gaseous CoHBr(CO)2(NO) | PW6B95-D3(BJ)//ωB97X-D3(BJ) (remark: spin-contaminated) | S–T gap (E$_{triplet}$ − E$_{singlet}$): 37.1 kJ/mol
gaseous Ru(OH)Cl3 | PW6B95-D3(BJ)//ωB97X-D3(BJ) | S–T gap (E$_{triplet}$ − E$_{singlet}$): 27.4 kJ/mol
gaseous RuBrCl3 | PBE0-D3(BJ)//ωB97X-D3(BJ) (remark: a ground state's spin is unsure) | S–T gap (E$_{triplet}$ − E$_{singlet}$): 19.2 kJ/mol | energy of the quintet relative to the singlet: 7.4 kJ/mol